Simulation summary

1. substitutional Cl at the O site in a-InGaZnO with In:Ga:Zn = 1:1:4, O site, originally CN = 3 with r(O–Zn) = 1.91, 1.92 Å and r(O–In) = 2.08 Å: HSE06 (relaxed in HSE06) (remark: a learned potential made the glass; not checked against measurements; one site in one model; includes a lasting rearrangement of the glass) (1-/1+) thermodynamic transition level below the conduction band edge -0.59 eV